Calculated properties

PBE run on Cs2SnBr3I3 (Fmm2, No. 42), Se_Br (site 2 of 2), 1-in-12 replacement finished: computed largest energy gap near the Fermi level = 0.359 eV, computed gap between the highest occupied and lowest unoccupied levels = 0.359 eV; vs observed: undoped Cs2SnBr3I3 (cubic, Fm-3m): band gap = 1.43 eV
vdW-DF-cx run on Sn4As3P (Pm-3m, No. 221), V_As^{0}, 32-atom cell, chemical potentials of the pure elements (remark: doubtful: it includes the strain energy of another functional's geometry) finished: formation energy E_f = 1.22 eV
BLYP run on CrMo3C2N2 (P-3m1), S substituting for N, 1 in 8 (remark: doubtful) finished: near-Fermi-level density of states (DOS, window half-width ≈ 0.4 eV) = 0.389 states/eV per atom
r2SCAN run on chalcopyrite AgGaS2 (110) surface, slab thickness = 10.0 Å finished: specific surface energy = 0.46 J/m2
SevenNet-0 (machine-learned potential) run on Ni (001) surface (Fm-3m, No. 225), slab thickness = 19.3 Å finished: specific surface energy = 1.94 J/m2; vs observed: Ni (Fm-3m): mean surface energy = 1.94 J/m² (at melting point, in vacuum, zero creep)
PBEsol run on KGeI3 (R3m) finished: computed bandgap = 0.62 eV
PBE+D3(BJ) run on WMoS4 (R3m, No. 160), As_S (site 3 of 4), 1-in-16 replacement finished: lattice parameter a = 3.172 angstrom, unit-cell parameter c = 35.40 angstrom, average nearest-neighbor distance at the 3-coordinate dopant site = 2.525 angstrom, per-atom volume change ΔV/V0 = -0.802 %
AM05 run on Si5PC2 (Cm, No. 8), closely spaced impurity pair (remark: doubtful: it includes the strain energy of another functional's geometry) finished: pair association energy (negative favors association) = -0.930 eV
rev-vdW-DF2 run on moncheite (PtTe2), V_Pt^{0}, 27-atom supercell finished: near-Fermi-level density of states (DOS, window half-width ≈ 0.4 eV) = 0.433 states/eV per atom
r2SCAN run on CdZn2Te3 (P63mc), Cu substituting for Zn (site 1 of 2), 1 in 12 finished: substitution energy = 1.38 eV
PBEsol run on InGa2Sb3 (I-4m2), (100) surface, 8.8 Å film finished: computed lowest direct band-gap energy E_dir = 0.460 eV
PBE+D3(BJ) run on HfS3 (P2_1/m, No. 11), atomically thin sheet, 2L finished: cleavage energy Ecl = 0.41 J/m2
MACE-MPA-0 (machine-learned potential) run on Sb4Se3Te3 (C2/m) finished: atomic volume = 31.9 A^3/atom
r2SCAN run on Ti3CoPd2Ge3 (010) surface (Amm2, No. 38), slab thickness = 17.2 Å finished: WF = 3.86 eV
r2SCAN run on HfTiO4 (010) surface (P2_12_12, No. 18), slab thickness = 5.1 Å finished: average nearest-neighbor distance = 1.861 angstrom, film thickness measured between the outermost atomic centers = 4.082 angstrom, minimum interatomic distance = 1.798 angstrom
r2SCAN+rVV10 run on CrI2 (Cmc21), sheet, 2 layers finished: magnetization M = 1.33 μ_B/atom